Simulation summary

hexagonal La2O3 [P-3m1], C replacing O (C_O), net spin 1 μB at charge +5 and 0 μB at charge +4, in a metastable form at charge +4 / DD-r2SCAN (remark: one charge is never the lowest (negative U); an unsure charge correction; such values missed their lab check) / vertical emission energy if radiative (electron capture at charge +5): 1.51 eV / vertical photoionization energy (electron release from charge +4): 4.74 eV
m-HfO2, Ti–Li defect pair (Ti_Hf–Li_i), net spin 0 μB at charge +1 and 1 μB at charge 0 / r²SCAN (remark: the host also self-traps holes; such energies were too low in their lab check) / vertical emission energy if radiative (hole capture at charge 0): 2.03 eV / vertical photoionization energy (hole release from charge +1): 3.83 eV
zincblende Si0.5Ge0.5 [F-43m], H–O defect pair (H_i–O_i), an ordered alloy, net spin 0 μB at charge +1 and 1 μB at charge 0, in a metastable form at charge +1 / HISS (remark: one charge is never the lowest (negative U); such values missed their lab check) / vertical emission energy if radiative (electron capture at charge +1): 0.15 eV / vertical photoionization energy (electron release from charge 0): 1.28 eV / vertical emission energy if radiative (hole capture at charge 0): 0.08 eV / vertical photoionization energy (hole release from charge +1): 1.21 eV
rutile (O2Ti), Re replacing Ti (Re_Ti), net spin 2 μB at charge +1 and 3 μB at charge 0, in a metastable form at charge +1 / HSE (remark: depends on the cell's size; such energies were too low in their lab check) / vertical emission energy if radiative (electron capture at charge +1): 0.28 eV / vertical photoionization energy (electron release from charge 0): 1.94 eV
4H-CSi [P63mc], vacancy–O defect pair (V_Si–O_i), on the hexagonal site of Si, net spin 0 μB at charge 0 and 1 μB at charge -1 / DD-r2SCAN (remark: the same atoms are lower as another defect; the spin is unsure; may be a broken-symmetry spin state; such values missed their lab check) / vertical emission energy if radiative (electron capture at charge 0): 0.87 eV / vertical photoionization energy (electron release from charge -1): 1.87 eV / vertical emission energy if radiative (hole capture at charge -1): 1.63 eV / vertical photoionization energy (hole release from charge 0): 2.63 eV
alpha-quartz SiO2 [P3221], S on O's site next to interstitial Li, net spin 1 μB at charge 0 and 0 μB at charge -1 / HSE (remark: one charge is never the lowest (negative U); such energies were too low in their lab check) / vertical emission energy if radiative (electron capture at charge 0): 0.52 eV / vertical photoionization energy (electron release from charge -1): 4.52 eV / vertical emission energy if radiative (hole capture at charge -1): 3.30 eV / vertical photoionization energy (hole release from charge 0): 7.30 eV
diamond cubic Si, Zn–Zn defect pair (Zn_Si–Zn_Si), net spin 2 μB at charge 0 and 1 μB at charge -1 / HISS (remark: the spin is unsure; such values missed their lab check) / vertical emission energy if radiative (electron capture at charge 0): 0.96 eV / vertical photoionization energy (electron release from charge -1): 1.11 eV / vertical emission energy if radiative (hole capture at charge -1): 0.31 eV / vertical photoionization energy (hole release from charge 0): 0.46 eV
wurtzite AlN [P63mc], Sr on Al's site, net spin 2 μB at charge +1 and 1 μB at charge 0 / r²SCAN (remark: such energies were too low in their lab check) / vertical emission energy if radiative (electron capture at charge +1): 4.16 eV / vertical photoionization energy (hole release from charge +1): 0.74 eV
BN [F-43m], N on B's site, net spin 1 μB at charge +1 and 0 μB at charge 0 / DD-r2SCAN (remark: such values missed their lab check) / vertical emission energy if radiative (electron capture at charge +1): 2.43 eV / vertical photoionization energy (electron release from charge 0): 4.46 eV / vertical emission energy if radiative (hole capture at charge 0): 2.22 eV / vertical photoionization energy (hole release from charge +1): 4.25 eV
β-N4Si3 [P63/m], O–vacancy defect pair (O_N–V_N), on the N site with 3 Si neighbours at a mean 1.73 Å and the N site with 3 Si neighbours at a mean 1.74 Å, net spin 0 μB at charge 0 and 1 μB at charge -1, in a metastable form at charge -1 / DD-r2SCAN (remark: such values missed their lab check) / vertical emission energy if radiative (electron capture at charge 0): 0.90 eV / vertical photoionization energy (electron release from charge -1): 2.94 eV / vertical emission energy if radiative (hole capture at charge -1): 4.01 eV / vertical photoionization energy (hole release from charge 0): 6.05 eV
cubic AsB [F-43m], As vacancy (V_As), net spin 1 μB at charge 0 and 0 μB at charge -1 / HISS (remark: the same atoms are lower as another defect; the spin is unsure; may be a broken-symmetry spin state; such values missed their lab check) / vertical emission energy if radiative (electron capture at charge 0): 0.91 eV / vertical photoionization energy (electron release from charge -1): 1.07 eV / vertical emission energy if radiative (hole capture at charge -1): 1.08 eV / vertical photoionization energy (hole release from charge 0): 1.24 eV
zincblende AsGa [F-43m], As self-interstitial (As_i), net spin 1 μB at charge 0 and 0 μB at charge -1, in a metastable form at charge 0 / DD-r2SCAN (remark: such values missed their lab check) / vertical emission energy if radiative (electron capture at charge 0): 0.11 eV / vertical photoionization energy (electron release from charge -1): 0.71 eV / vertical emission energy if radiative (hole capture at charge -1): 0.64 eV / vertical photoionization energy (hole release from charge 0): 1.24 eV
ordered Hf0.5Zr0.5O2 [Pc], Sc–vacancy defect pair (Sc_Hf–V_O), on the O site with 2 Hf + 1 Zr neighbours at a mean 2.11 Å, net spin 0 μB at charge +1 and 1 μB at charge 0 / HSE (remark: such energies were too low in their lab check) / vertical emission energy if radiative (electron capture at charge +1): 0.46 eV / vertical photoionization energy (electron release from charge 0): 2.67 eV
HfO4Si [I41/amd], F replacing O (F_O), net spin 1 μB at charge 0 and 0 μB at charge -1 / r²SCAN (remark: one charge is never the lowest (negative U); such energies were too low in their lab check) / vertical emission energy if radiative (electron capture at charge 0): 0.23 eV / vertical photoionization energy (electron release from charge -1): 3.79 eV / vertical emission energy if radiative (hole capture at charge -1): 2.20 eV / vertical photoionization energy (hole release from charge 0): 5.76 eV
cubic AlAs, Ti replacing Al (Ti_Al), net spin 0 μB at charge +1 and 1 μB at charge 0 / HISS (remark: such values missed their lab check) / vertical emission energy if radiative (electron capture at charge +1): 1.69 eV / vertical photoionization energy (electron release from charge 0): 2.12 eV / vertical emission energy if radiative (hole capture at charge 0): 0.26 eV / vertical photoionization energy (hole release from charge +1): 0.69 eV
wurtzite OZn [P63mc], Au replacing Zn (Au_Zn), net spin 1 μB at charge 0 and 0 μB at charge -1 / HISS (remark: such values missed their lab check) / vertical emission energy if radiative (electron capture at charge 0): 0.32 eV / vertical photoionization energy (electron release from charge -1): 2.40 eV / vertical emission energy if radiative (hole capture at charge -1): 1.06 eV / vertical photoionization energy (hole release from charge 0): 3.14 eV
InGaZnO4 [P2/m], F on O's site next to W on In's site, with its cations ordered, on the In site with 6 O neighbours at a mean 2.19 Å and the O site with 1 Ga + 3 In neighbours at a mean 2.15 Å, net spin 1 μB at charge +3 and 2 μB at charge +2 / DD-r2SCAN (remark: the pair isn't bound at some charges; such values missed their lab check) / vertical emission energy if radiative (electron capture at charge +3): 0.07 eV / vertical photoionization energy (electron release from charge +2): 2.38 eV / vertical emission energy if radiative (hole capture at charge +2): 1.71 eV / vertical photoionization energy (hole release from charge +3): 4.01 eV
wurtzite GaN [P63mc], Cd–vacancy defect pair (Cd_Ga–V_Ga), net spin 1 μB at charge +1 and 0 μB at charge 0 / DD-r2SCAN (remark: the same atoms are lower as another defect; such values missed their lab check) / vertical emission energy if radiative (electron capture at charge +1): 1.64 eV / vertical photoionization energy (electron release from charge 0): 2.95 eV / vertical emission energy if radiative (hole capture at charge 0): 0.74 eV / vertical photoionization energy (hole release from charge +1): 2.05 eV
sapphire (Al2O3), C–vacancy defect pair (C_O–V_O), net spin 1 μB at charge -1 and 0 μB at charge -2, in a metastable form at charge -1 / r²SCAN (remark: such energies were too low in their lab check) / vertical emission energy if radiative (electron capture at charge -1): 1.67 eV / vertical photoionization energy (electron release from charge -2): 4.30 eV / vertical emission energy if radiative (hole capture at charge -2): 2.85 eV / vertical photoionization energy (hole release from charge -1): 5.48 eV
bixbyite In2O3, N interstitial (N_i), net spin 0 μB at charge +3 and 1 μB at charge +2 / HISS (remark: such values missed their lab check) / vertical emission energy if radiative (electron capture at charge +3): 0.56 eV
rutile SnO2 [P42/mnm], Hg on Sn's site, net spin 2 μB at charge 0 and 1 μB at charge -1 / HSE (remark: such energies were too low in their lab check) / vertical emission energy if radiative (electron capture at charge 0): 0.49 eV / vertical photoionization energy (electron release from charge -1): 2.03 eV / vertical emission energy if radiative (hole capture at charge -1): 0.83 eV / vertical photoionization energy (hole release from charge 0): 2.37 eV
monoclinic ZrO2 [P21/c], Mn on Zr's site, net spin 3 μB at charge 0 and 4 μB at charge -1 / r²SCAN (remark: such energies were too low in their lab check) / vertical emission energy if radiative (electron capture at charge 0): 1.15 eV / vertical photoionization energy (electron release from charge -1): 3.50 eV